First-principles data

compound; space group; system; method; result
MgZn3O4; #38; -3% uniaxial strain parallel to [010]; WC; "energy relative to the unstrained cell 3.219 meV/atom; uniaxial stress, positive in tension -2.864 GPa"
B3 beryllium sulfide; -; +0.75% uniaxial strain parallel to [001]; PBEsol; "energy relative to the unstrained cell 0.293 meV/atom; uniaxial stress, positive in tension 0.924 GPa"
1T-SnSe2; P-3m1; +6.75% shear strain between [11-20] and [1-100]; PBE+D3(BJ); "energy relative to the unstrained cell 13.72 meV/atom; shear stress 2.556 GPa"
GaBP2; #160; -1% biaxial strain parallel to (0001); PBE+D4; "energy relative to the unstrained cell 2.432 meV/atom; mean in-plane stress, positive in tension -2.559 GPa"
NbVN2; #25; uniaxially strained by -1.5% along [100], zero transverse strain; MACE-MPA-0 (machine-learned potential); "energy relative to the unstrained cell 3.733 meV/atom; uniaxial stress, positive in tension -8.285 GPa"
GaAl3As4; #38; +3% uniaxial strain parallel to [100]; r2SCAN+D3(BJ)-ATM; "energy relative to the unstrained cell 7.236 meV/atom; uniaxial stress, positive in tension 3.378 GPa"
Ni4In7Sb; #160; +2.4% biaxial strain parallel to (0001), zero out-of-plane strain; CHGNet 0.3.0 (machine-learned potential); "energy relative to the unstrained cell 11.43 meV/atom; mean in-plane stress, positive in tension 3.482 GPa"
silica; #180; -1.2% biaxial strain parallel to (10-10); rigid-ion Morse (force field); "energy relative to the unstrained cell 2.689 meV/atom; mean in-plane stress, positive in tension -2.605 GPa"
BiSbSTe2; -; 2D sheet, biaxial strain ε∥ = +4.5%; MACE-MPA-0+D3(BJ) (machine-learned potential); "energy relative to the unstrained cell 24.25 meV/atom; mean in-plane stress, positive in tension 2.661 N/m"
2H-gold; -; +1% biaxial strain parallel to (11-20), zero out-of-plane strain; PBE; "energy relative to the unstrained cell 2.684 meV/atom; mean in-plane stress, positive in tension 2.452 GPa"
Hf3TiO8; #10; +1% biaxial strain parallel to (100), zero out-of-plane strain; SCAN; "energy relative to the unstrained cell 3.658 meV/atom; mean in-plane stress, positive in tension 5.463 GPa"
Si5Ge3; #215; uniaxially strained by -2.25% along [110], zero transverse strain; SevenNet-0 (machine-learned potential); "energy relative to the unstrained cell 4.568 meV/atom; uniaxial stress, positive in tension -3.118 GPa"